Within r²SCAN+rVV10, Fm-3m HfO2(111) on R-3m RbErS2(0001) is found to have a work of separation of 0.20 J m⁻², a shortest distance across the interface of 2.96 Å and an interface dipole of 1.19 eV.